DFT results

C₁₅H₁₄O₅ (P1̄, triclinic) by r2SCAN+rVV10 -> calculated minimum direct band gap 2.76 eV
Pd₃NiY₄ (Pmm2, orthorhombic) by r²SCAN -> principal EFG component V_zz at the Ni site -3.29 ×10²¹ V/m², EFG asymmetry (Ni) 0.31, magnitude of e²qQ/h at the Ni site 12.9 MHz, position of the highest-frequency peak in the nickel NQR spectrum 6.54 MHz